Relaxed structures from a DFT study of Ru(PF3)5 adsorbed on Ru(0001) precovered with 5.7 CO per nm²

They can include metastable forms and reference structures, such as a clean host or a free molecule. Learned potentials proposed many of the starting structures, and made any amorphous part.

A slab (C9F15O9P5Ru101), relaxed in rev-vdW-DF2 with the first 50 atoms held:
139
Lattice="13.5531 0 0 -6.7765 11.7373 0 0 0 27.5" pbc="T T F"
Ru 0 1.565 6
Ru 2.711 1.565 6
Ru 5.421 1.565 6
Ru 8.132 1.565 6
Ru 10.842 1.565 6
Ru -1.355 3.912 6
Ru 1.355 3.912 6
Ru 4.066 3.912 6
Ru 6.777 3.912 6
Ru 9.487 3.912 6
Ru -2.711 6.26 6
Ru 0 6.26 6
Ru 2.711 6.26 6
Ru 5.421 6.26 6
Ru 8.132 6.26 6
Ru -4.066 8.607 6
Ru -1.355 8.607 6
Ru 1.355 8.607 6
Ru 4.066 8.607 6
Ru 6.776 8.607 6
Ru -5.421 10.955 6
Ru -2.711 10.955 6
Ru 0 10.955 6
Ru 2.711 10.955 6
Ru 5.421 10.955 6
Ru 1.355 0.782 8.138
Ru 4.066 0.782 8.138
Ru 6.777 0.782 8.138
Ru 9.487 0.782 8.138
Ru 12.198 0.782 8.138
Ru 0 3.13 8.138
Ru 2.711 3.13 8.138
Ru 5.421 3.13 8.138
Ru 8.132 3.13 8.138
Ru 10.843 3.13 8.138
Ru -1.355 5.477 8.138
Ru 1.355 5.477 8.138
Ru 4.066 5.477 8.138
Ru 6.777 5.477 8.138
Ru 9.487 5.477 8.138
Ru -2.711 7.825 8.138
Ru 0 7.825 8.138
Ru 2.711 7.825 8.138
Ru 5.421 7.825 8.138
Ru 8.132 7.825 8.138
Ru -4.066 10.172 8.138
Ru -1.355 10.172 8.138
Ru 1.355 10.172 8.138
Ru 4.066 10.172 8.138
Ru 6.777 10.172 8.138
Ru 1.345 3.909 10.241
Ru -2.716 10.965 10.247
Ru 0.001 1.567 10.28
Ru 2.733 1.579 10.263
Ru 5.427 1.552 10.291
Ru 8.111 1.58 10.255
Ru 10.84 1.57 10.269
Ru -1.351 3.904 10.266
Ru 4.063 3.924 10.278
Ru 6.781 3.913 10.279
Ru 9.492 3.919 10.261
Ru -2.725 6.267 10.265
Ru 0.013 6.277 10.252
Ru 2.718 6.264 10.251
Ru 5.419 6.26 10.282
Ru 8.134 6.26 10.277
Ru -4.057 8.614 10.277
Ru -1.353 8.591 10.26
Ru 1.34 8.607 10.26
Ru 4.082 8.613 10.263
Ru 6.772 8.607 10.29
Ru -5.424 10.946 10.261
Ru 2.718 10.947 10.25
Ru 0.006 10.967 10.253
Ru 5.418 10.952 10.254
Ru 2.707 3.133 12.316
Ru 8.15 3.165 12.33
Ru 4.106 5.459 12.329
Ru 6.787 5.475 12.333
Ru 9.468 5.48 12.336
Ru -2.738 7.83 12.325
Ru 0.015 7.839 12.323
Ru 5.449 7.803 12.34
Ru 8.14 7.825 12.336
Ru -4.075 10.158 12.32
Ru 1.361 10.178 12.305
Ru 1.421 0.782 12.44
Ru 4.056 0.774 12.382
Ru 6.793 0.774 12.395
Ru 9.433 0.792 12.434
Ru 12.198 0.814 12.447
Ru -0.009 3.131 12.379
Ru 10.831 3.149 12.368
Ru 5.416 3.182 12.398
Ru 1.386 5.447 12.432
Ru -1.369 5.509 12.42
Ru 2.722 7.852 12.443
Ru -1.353 10.137 12.441
Ru 6.824 10.149 12.386
Ru 4.044 10.167 12.38
C 5.437 1.602 13.781
C 5.392 11 13.795
C 12.255 2.225 13.901
C 9.242 0.706 14.32
C 1.635 0.761 14.327
C 1.68 5.092 14.271
C -1.324 5.742 14.3
C 2.657 8.085 14.32
C -1.344 9.997 14.331
O 5.379 1.562 14.974
O 5.405 10.818 14.975
O -1.335 2.452 15.062
F 5.561 7.733 15.233
O 1.841 4.899 15.403
O -1.256 5.878 15.446
O 9.157 0.642 15.471
O 1.743 0.747 15.477
F 7.641 3.352 15.519
F 9.704 4.562 15.534
O 2.606 8.217 15.469
O -1.333 9.909 15.484
F 4.895 4.789 15.74
F 7.538 8.967 15.826
F -3.467 7.645 16.249
P 8.451 4.322 16.48
P 6.572 7.888 16.463
P 5.439 5.032 17.194
F 5.673 8.872 17.3
F 9.114 3.202 17.371
Ru 7.431 6.067 17.435
P 9.425 7.127 17.572
F 5.26 3.588 17.764
F 4.168 5.709 17.811
F -2.909 6.356 18.176
F -4.038 8.444 18.415
P 7.254 5.978 19.672
F 6.75 4.648 20.359
F 6.284 6.968 20.427
F 8.538 6.222 20.56

A slab (C9F15O9P5Ru101), relaxed in rev-vdW-DF2 with the first 50 atoms held:
139
Lattice="13.5531 0 0 -6.7765 11.7373 0 0 0 27.5" pbc="T T F"
Ru 0 1.565 6
Ru 2.711 1.565 6
Ru 5.421 1.565 6
Ru 8.132 1.565 6
Ru 10.842 1.565 6
Ru -1.355 3.912 6
Ru 1.355 3.912 6
Ru 4.066 3.912 6
Ru 6.777 3.912 6
Ru 9.487 3.912 6
Ru -2.711 6.26 6
Ru 0 6.26 6
Ru 2.711 6.26 6
Ru 5.421 6.26 6
Ru 8.132 6.26 6
Ru -4.066 8.607 6
Ru -1.355 8.607 6
Ru 1.355 8.607 6
Ru 4.066 8.607 6
Ru 6.776 8.607 6
Ru -5.421 10.955 6
Ru -2.711 10.955 6
Ru 0 10.955 6
Ru 2.711 10.955 6
Ru 5.421 10.955 6
Ru 1.355 0.782 8.138
Ru 4.066 0.782 8.138
Ru 6.777 0.782 8.138
Ru 9.487 0.782 8.138
Ru 12.198 0.782 8.138
Ru 0 3.13 8.138
Ru 2.711 3.13 8.138
Ru 5.421 3.13 8.138
Ru 8.132 3.13 8.138
Ru 10.843 3.13 8.138
Ru -1.355 5.477 8.138
Ru 1.355 5.477 8.138
Ru 4.066 5.477 8.138
Ru 6.777 5.477 8.138
Ru 9.487 5.477 8.138
Ru -2.711 7.825 8.138
Ru 0 7.825 8.138
Ru 2.711 7.825 8.138
Ru 5.421 7.825 8.138
Ru 8.132 7.825 8.138
Ru -4.066 10.172 8.138
Ru -1.355 10.172 8.138
Ru 1.355 10.172 8.138
Ru 4.066 10.172 8.138
Ru 6.777 10.172 8.138
Ru 2.701 1.546 10.255
Ru 8.132 1.545 10.261
Ru 0.02 1.567 10.268
Ru 5.426 1.577 10.264
Ru 10.823 1.572 10.264
Ru -1.357 3.888 10.264
Ru 1.34 3.921 10.273
Ru 4.075 3.901 10.265
Ru 6.77 3.914 10.273
Ru 9.503 3.921 10.265
Ru 2.705 6.245 10.26
Ru 8.134 6.243 10.267
Ru -2.725 6.267 10.266
Ru 0.014 6.27 10.267
Ru 5.42 6.269 10.278
Ru -4.062 8.601 10.26
Ru -1.354 8.599 10.285
Ru 1.348 8.602 10.258
Ru 4.063 8.614 10.272
Ru 6.777 8.613 10.268
Ru 2.733 10.948 10.266
Ru 5.42 10.942 10.281
Ru -5.439 10.96 10.265
Ru -2.707 10.951 10.261
Ru -0.012 10.956 10.268
Ru 1.348 0.771 12.331
Ru 6.787 0.79 12.318
Ru 9.49 0.779 12.318
Ru -0.004 3.125 12.32
Ru 10.837 3.131 12.32
Ru 5.426 3.157 12.328
Ru 1.35 5.473 12.325
Ru 4.091 5.465 12.323
Ru 6.75 5.459 12.328
Ru 9.496 5.459 12.326
Ru -2.685 7.816 12.329
Ru -0.031 7.834 12.332
Ru 5.418 7.804 12.328
Ru -1.344 10.151 12.328
Ru 4.077 10.165 12.341
Ru 6.77 10.169 12.337
Ru 4.105 0.787 12.438
Ru 12.202 0.79 12.446
Ru 2.689 3.145 12.446
Ru 2.716 7.787 12.445
Ru 8.123 7.776 12.445
Ru -4.056 10.161 12.428
Ru 1.338 10.19 12.446
Ru 8.135 3.12 12.456
Ru -1.35 5.474 12.453
C 4.521 0.932 14.281
C 12.104 1.082 14.306
C 8.159 3.101 14.348
C 2.446 3.312 14.316
C -1.323 5.412 14.344
C 8.184 7.349 14.289
C 2.572 7.525 14.311
C -3.963 10.112 14.316
C 1.196 10.473 14.312
F 4.245 10.05 15.295
F 6.625 10.055 15.274
O 4.762 1.016 15.412
O 8.237 7.107 15.422
O 12.034 1.266 15.451
O 8.175 3.085 15.505
O 2.301 3.406 15.461
O -1.303 5.373 15.501
O 2.472 7.374 15.456
O -3.888 10.074 15.47
O 1.098 10.65 15.453
F 5.417 8.073 15.807
P 5.449 9.598 16.257
F 0.95 0.461 16.95
F 2.283 9.428 17.847
F 9.869 0.744 17.876
P -6.132 11.328 18.215
F -4.814 10.485 18.266
Ru 5.45 10.215 18.381
F 11.905 1.781 18.576
F 3.527 7.54 18.609
P 3.521 9.1 18.743
P 11.14 0.414 18.751
F 0.995 0.643 19.321
F 7.38 7.742 19.502
P 6.43 8.923 19.942
F 2.839 9.22 20.148
F 10.483 0.706 20.158
F 5.535 8.102 20.952
F 7.418 9.58 20.987

A slab (C9F15O9P5Ru101), relaxed in rev-vdW-DF2 with the first 50 atoms held:
139
Lattice="13.5531 0 0 -6.7765 11.7373 0 0 0 27.5" pbc="T T F"
Ru 0 1.565 6
Ru 2.711 1.565 6
Ru 5.421 1.565 6
Ru 8.132 1.565 6
Ru 10.842 1.565 6
Ru -1.355 3.912 6
Ru 1.355 3.912 6
Ru 4.066 3.912 6
Ru 6.777 3.912 6
Ru 9.487 3.912 6
Ru -2.711 6.26 6
Ru 0 6.26 6
Ru 2.711 6.26 6
Ru 5.421 6.26 6
Ru 8.132 6.26 6
Ru -4.066 8.607 6
Ru -1.355 8.607 6
Ru 1.355 8.607 6
Ru 4.066 8.607 6
Ru 6.776 8.607 6
Ru -5.421 10.955 6
Ru -2.711 10.955 6
Ru 0 10.955 6
Ru 2.711 10.955 6
Ru 5.421 10.955 6
Ru 1.355 0.782 8.138
Ru 4.066 0.782 8.138
Ru 6.777 0.782 8.138
Ru 9.487 0.782 8.138
Ru 12.198 0.782 8.138
Ru 0 3.13 8.138
Ru 2.711 3.13 8.138
Ru 5.421 3.13 8.138
Ru 8.132 3.13 8.138
Ru 10.843 3.13 8.138
Ru -1.355 5.477 8.138
Ru 1.355 5.477 8.138
Ru 4.066 5.477 8.138
Ru 6.777 5.477 8.138
Ru 9.487 5.477 8.138
Ru -2.711 7.825 8.138
Ru 0 7.825 8.138
Ru 2.711 7.825 8.138
Ru 5.421 7.825 8.138
Ru 8.132 7.825 8.138
Ru -4.066 10.172 8.138
Ru -1.355 10.172 8.138
Ru 1.355 10.172 8.138
Ru 4.066 10.172 8.138
Ru 6.777 10.172 8.138
Ru 2.713 1.554 10.242
Ru 8.133 1.556 10.241
Ru 0.01 1.572 10.269
Ru 5.415 1.567 10.288
Ru 10.831 1.567 10.286
Ru -1.355 3.888 10.27
Ru 1.341 3.925 10.259
Ru 4.068 3.905 10.274
Ru 6.767 3.907 10.271
Ru 9.503 3.921 10.259
Ru 2.707 6.245 10.26
Ru 8.135 6.247 10.258
Ru -2.724 6.267 10.264
Ru 0.014 6.269 10.267
Ru 5.418 6.269 10.274
Ru -4.063 8.604 10.26
Ru -1.357 8.59 10.276
Ru 1.35 8.603 10.258
Ru 4.067 8.608 10.267
Ru 6.777 8.612 10.262
Ru -5.432 10.948 10.26
Ru 2.728 10.949 10.261
Ru -2.704 10.962 10.268
Ru -0.003 10.961 10.262
Ru 5.417 10.951 10.293
Ru 1.336 0.775 12.316
Ru 0.018 3.122 12.322
Ru 1.351 5.47 12.324
Ru 4.096 5.469 12.323
Ru 6.747 5.473 12.321
Ru 9.499 5.469 12.319
Ru -2.684 7.825 12.329
Ru -0.024 7.833 12.331
Ru 5.426 7.809 12.323
Ru -1.347 10.138 12.318
Ru 4.086 10.146 12.338
Ru 6.77 10.188 12.335
Ru 4.046 0.782 12.39
Ru 6.799 0.78 12.384
Ru 9.47 0.769 12.38
Ru 12.247 0.761 12.391
Ru 2.681 3.138 12.446
Ru 10.845 3.147 12.385
Ru 5.42 3.165 12.39
Ru 8.135 3.159 12.424
Ru 2.72 7.788 12.448
Ru 8.126 7.789 12.447
Ru -4.039 10.188 12.441
Ru 1.338 10.188 12.439
Ru -1.35 5.476 12.45
C 5.421 1.474 13.787
C 10.873 1.507 13.76
C 2.607 3.246 14.334
C 8.153 3.364 14.314
C -1.336 5.364 14.34
C 2.688 7.56 14.325
C 8.159 7.561 14.325
C -3.85 10.366 14.316
C 1.219 10.454 14.312
O 5.427 1.571 14.976
O 10.805 1.57 14.954
F 4.279 10.256 15.137
F 6.648 10.403 15.258
O 2.572 3.319 15.488
O 8.164 3.492 15.462
O -1.323 5.285 15.495
O 2.66 7.43 15.476
O 8.196 7.426 15.474
O -3.732 10.454 15.464
O 1.147 10.598 15.458
F -0.005 1.688 15.892
F 5.469 8.62 16.334
P 5.423 10.202 16.273
F 1.577 0.622 17.308
P 0.095 1.126 17.355
F 9.144 1.177 17.528
F 10.914 2.79 17.646
F 2.572 9.548 17.973
F 0.314 2.473 18.118
Ru 5.285 11.429 18.11
P 10.549 1.367 18.213
P 3.73 10.011 18.918
F 4.2 8.607 19.434
F 10.013 1.827 19.627
F 7.536 9.713 19.87
P 6.583 10.973 19.883
F 2.876 10.45 20.156
F 0.879 0.294 20.357
F 5.903 10.684 21.28

A slab (C9F15O9P5Ru101), relaxed in rev-vdW-DF2 with the first 50 atoms held:
139
Lattice="13.5531 0 0 -6.7765 11.7373 0 0 0 27.5" pbc="T T F"
Ru 0 1.565 6
Ru 2.711 1.565 6
Ru 5.421 1.565 6
Ru 8.132 1.565 6
Ru 10.842 1.565 6
Ru -1.355 3.912 6
Ru 1.355 3.912 6
Ru 4.066 3.912 6
Ru 6.777 3.912 6
Ru 9.487 3.912 6
Ru -2.711 6.26 6
Ru 0 6.26 6
Ru 2.711 6.26 6
Ru 5.421 6.26 6
Ru 8.132 6.26 6
Ru -4.066 8.607 6
Ru -1.355 8.607 6
Ru 1.355 8.607 6
Ru 4.066 8.607 6
Ru 6.776 8.607 6
Ru -5.421 10.955 6
Ru -2.711 10.955 6
Ru 0 10.955 6
Ru 2.711 10.955 6
Ru 5.421 10.955 6
Ru 1.355 0.782 8.138
Ru 4.066 0.782 8.138
Ru 6.777 0.782 8.138
Ru 9.487 0.782 8.138
Ru 12.198 0.782 8.138
Ru 0 3.13 8.138
Ru 2.711 3.13 8.138
Ru 5.421 3.13 8.138
Ru 8.132 3.13 8.138
Ru 10.843 3.13 8.138
Ru -1.355 5.477 8.138
Ru 1.355 5.477 8.138
Ru 4.066 5.477 8.138
Ru 6.777 5.477 8.138
Ru 9.487 5.477 8.138
Ru -2.711 7.825 8.138
Ru 0 7.825 8.138
Ru 2.711 7.825 8.138
Ru 5.421 7.825 8.138
Ru 8.132 7.825 8.138
Ru -4.066 10.172 8.138
Ru -1.355 10.172 8.138
Ru 1.355 10.172 8.138
Ru 4.066 10.172 8.138
Ru 6.777 10.172 8.138
Ru -0.001 1.557 10.28
Ru 2.71 1.575 10.265
Ru 5.439 1.563 10.256
Ru 8.126 1.55 10.269
Ru 10.838 1.569 10.284
Ru -1.343 3.916 10.286
Ru 1.352 3.903 10.266
Ru 4.054 3.918 10.261
Ru 6.78 3.911 10.26
Ru 9.487 3.919 10.261
Ru -2.705 6.245 10.274
Ru 5.417 6.247 10.257
Ru -0.018 6.266 10.262
Ru 2.724 6.264 10.268
Ru 8.146 6.266 10.265
Ru -4.082 8.611 10.27
Ru -1.335 8.611 10.265
Ru 1.356 8.585 10.265
Ru 4.056 8.622 10.261
Ru 6.785 8.593 10.252
Ru -2.71 10.935 10.271
Ru 5.412 10.945 10.258
Ru -5.41 10.96 10.262
Ru -0.011 10.965 10.271
Ru 2.722 10.957 10.274
Ru 1.351 0.805 12.327
Ru 6.78 0.758 12.334
Ru 9.515 0.759 12.33
Ru 12.195 0.796 12.33
Ru -0.006 3.112 12.334
Ru 2.688 3.112 12.324
Ru 10.87 3.12 12.334
Ru -1.358 5.467 12.335
Ru 4.058 5.475 12.323
Ru 9.515 5.471 12.328
Ru 0.005 7.819 12.325
Ru 2.7 7.822 12.319
Ru 8.146 7.824 12.327
Ru -4.063 10.16 12.32
Ru -1.341 10.157 12.322
Ru 4.071 10.195 12.329
Ru 4.066 0.744 12.444
Ru 5.391 3.136 12.424
Ru 8.161 3.089 12.438
Ru 6.81 5.487 12.431
Ru 5.387 7.825 12.434
Ru 6.803 10.188 12.445
Ru 1.365 5.467 12.452
Ru -2.712 7.824 12.454
Ru 1.363 10.167 12.457
C 4 0.368 14.299
C 8.161 2.614 14.272
C 5.066 3.306 14.287
C 1.586 5.377 14.324
C 7.184 5.646 14.284
C -2.76 7.95 14.342
C 5.016 7.91 14.291
C 1.438 10.19 14.347
C 7.095 10.338 14.305
O 3.966 0.151 15.437
O 8.125 2.34 15.398
O 4.882 3.407 15.425
F 10.741 3.629 15.405
O 7.398 5.736 15.419
O 4.803 7.962 15.429
O 7.272 10.42 15.448
O 1.759 5.304 15.467
O -2.803 8.04 15.495
O 1.495 10.213 15.504
F 11.743 0.837 15.573
F 1.314 1.984 15.646
F -1.273 5.399 15.805
P -2.014 4.262 16.632
P 11.668 1.094 17.127
P 1.116 2.165 17.218
F 10.368 5.175 17.172
F 10.12 0.949 17.308
F 2.437 2.976 17.503
F 1.635 0.733 17.626
F 5.327 11.414 17.62
Ru -0.857 2.913 17.982
F 0.638 5.888 18.097
P 0.115 4.7 18.969
F 1.38 4.473 19.862
P 11.913 2.34 20.009
F -0.752 5.519 19.99
F 11.44 0.857 20.275
F 10.641 3.068 20.598
F -0.715 2.523 21.278

A slab (C9F15O9P5Ru101), relaxed in rev-vdW-DF2 with the first 50 atoms held:
139
Lattice="13.5531 0 0 -6.7765 11.7373 0 0 0 27.5" pbc="T T F"
Ru 0 1.565 6
Ru 2.711 1.565 6
Ru 5.421 1.565 6
Ru 8.132 1.565 6
Ru 10.842 1.565 6
Ru -1.355 3.912 6
Ru 1.355 3.912 6
Ru 4.066 3.912 6
Ru 6.777 3.912 6
Ru 9.487 3.912 6
Ru -2.711 6.26 6
Ru 0 6.26 6
Ru 2.711 6.26 6
Ru 5.421 6.26 6
Ru 8.132 6.26 6
Ru -4.066 8.607 6
Ru -1.355 8.607 6
Ru 1.355 8.607 6
Ru 4.066 8.607 6
Ru 6.776 8.607 6
Ru -5.421 10.955 6
Ru -2.711 10.955 6
Ru 0 10.955 6
Ru 2.711 10.955 6
Ru 5.421 10.955 6
Ru 1.355 0.782 8.138
Ru 4.066 0.782 8.138
Ru 6.777 0.782 8.138
Ru 9.487 0.782 8.138
Ru 12.198 0.782 8.138
Ru 0 3.13 8.138
Ru 2.711 3.13 8.138
Ru 5.421 3.13 8.138
Ru 8.132 3.13 8.138
Ru 10.843 3.13 8.138
Ru -1.355 5.477 8.138
Ru 1.355 5.477 8.138
Ru 4.066 5.477 8.138
Ru 6.777 5.477 8.138
Ru 9.487 5.477 8.138
Ru -2.711 7.825 8.138
Ru 0 7.825 8.138
Ru 2.711 7.825 8.138
Ru 5.421 7.825 8.138
Ru 8.132 7.825 8.138
Ru -4.066 10.172 8.138
Ru -1.355 10.172 8.138
Ru 1.355 10.172 8.138
Ru 4.066 10.172 8.138
Ru 6.777 10.172 8.138
Ru 0.014 1.572 10.262
Ru 2.711 1.554 10.254
Ru 5.42 1.571 10.291
Ru 8.132 1.552 10.253
Ru 10.827 1.573 10.264
Ru -1.356 3.891 10.266
Ru 1.335 3.924 10.266
Ru 4.071 3.904 10.273
Ru 6.77 3.905 10.274
Ru 9.507 3.924 10.265
Ru 2.708 6.246 10.263
Ru 8.135 6.245 10.262
Ru -2.725 6.27 10.267
Ru 0.014 6.271 10.265
Ru 5.422 6.265 10.273
Ru -4.061 8.604 10.256
Ru -1.358 8.591 10.275
Ru 1.35 8.606 10.255
Ru 4.064 8.615 10.27
Ru 6.777 8.616 10.27
Ru 5.423 10.944 10.28
Ru -5.441 10.95 10.258
Ru -2.703 10.961 10.27
Ru -0.006 10.959 10.266
Ru 2.728 10.951 10.259
Ru 1.358 0.773 12.316
Ru 9.487 0.775 12.316
Ru -0.003 3.122 12.321
Ru 10.847 3.125 12.321
Ru 1.349 5.463 12.325
Ru 4.098 5.468 12.325
Ru 6.753 5.471 12.324
Ru 9.493 5.469 12.324
Ru -2.684 7.829 12.328
Ru -0.031 7.838 12.329
Ru 5.421 7.812 12.329
Ru -1.345 10.137 12.321
Ru 4.08 10.164 12.335
Ru 6.77 10.166 12.336
Ru 4.044 0.785 12.391
Ru 6.803 0.778 12.389
Ru 2.682 3.144 12.442
Ru 8.165 3.142 12.444
Ru 5.423 3.169 12.393
Ru -1.352 5.478 12.45
Ru 2.714 7.789 12.429
Ru 8.127 7.795 12.445
Ru -4.037 10.19 12.438
Ru 1.342 10.19 12.449
Ru 12.198 0.78 12.454
C 5.424 1.501 13.779
C 12.141 0.84 14.344
C 2.567 3.222 14.334
C 8.306 3.22 14.334
C -1.349 5.454 14.344
C 2.408 7.43 14.261
C 8.277 7.58 14.314
C -3.685 10.418 14.287
C 1.216 10.444 14.32
O 5.433 1.591 14.97
O 2.201 7.218 15.383
O -3.44 10.542 15.412
O 12.094 0.878 15.5
O 2.502 3.271 15.487
O 8.391 3.267 15.486
O -1.346 5.442 15.501
F 5.271 6.765 15.476
O 8.39 7.448 15.46
O 1.135 10.591 15.466
F 4.027 9.628 15.912
F 7.194 10.254 16.102
F 6.427 5.359 17.016
P 5.39 6.552 17.058
F 4.08 5.68 17.204
P 4.067 9.462 17.48
F 2.6 8.972 17.72
P 7.16 9.908 17.655
F -4.842 9.748 17.887
F 3.88 10.967 17.87
F -6.536 11.4 18.155
Ru 5.773 8.312 18.385
F 8.698 6.741 18.464
P 7.511 7.23 19.356
F 7.217 5.897 20.126
P 4.735 8.424 20.372
F 8.329 7.976 20.463
F 3.452 7.542 20.645
F 4.118 9.797 20.855
F 5.527 8.053 21.689
